First-principles data

Crystal & Space group & Functional & Net magnetic moment [μB per atom] \\
\hline
monoclinic MoTh₂C₂ & P2₁/m & r2SCAN & 0.0 \\
Zr2Zn & I4/mmm & r2SCAN+rVV10 & 0.0 \\
tetragonal HfRaN₂ & P4/nmm & r2SCAN & 0.0 \\
Ga2GeSe2 & P3m1 & r2SCAN+rVV10 & 0.0 \\
ThCl4 & I41/amd & r2SCAN & 0.0 \\
B2 MgTl & Pm-3m & r2SCAN+rVV10 & 0.0 \\
orthorhombic Zr₂GaLu₃F₂₀ & Pmn2₁ & r2SCAN & 0.0 \\
tetragonal InMg₂Li₂ & I4/m & r2SCAN & 0.0 \\